formula	case	theory	remark	transition-state Al–C distance (reacting atoms) [Å]	transition-state Al–Mo distance (reacting atoms) [Å]	transition-state C–Mo distance (reacting atoms) [Å]
clean (110) facet of Mo	reaction AlEt3 → AlEt2* + Et* (AlEt3 = triethylaluminium) at a full inhibitor layer of butanethiol (bound by BuSH → C4H9S* + ½ H2; 5.9 per nm²), less one molecule per cell,, 1.54 nm² cell	r2SCAN+rVV10	the inhibitors move aside, over an unknown barrier	2.92	2.78	2.25